Simulation summary

DFT-HSE06 run on CaPdLiZn in R3m finished: atomic volume = 21 Å³/atom
DFT-r2SCAN run on FrCsTiCl6 in F-43m finished: highest Γ-point phonon frequency of the simulation cell = 322.8 1/cm, Fr2TiCl6–Cs2TiCl6 mixing energy (Fm-3m endmembers as reference) = 0.744 meV atom⁻¹
DFT-PBEsol run on ZrPtSi in Pnma finished: Voigt–Reuss–Hill shear modulus = 110.3 GPa, E_Hill = 279.6 GPa, Poisson's ratio (Voigt–Reuss–Hill average) = 0.267, isotropic aggregate VP = 5.663 km s⁻¹, vt (polycrystal) = 3.192 km s⁻¹, Debye temperature derived from elastic moduli = 418.9 K
optB88-vdW run on In3Ga3Sb2P4 in Cm finished: theoretical E_gap = 0.0 eV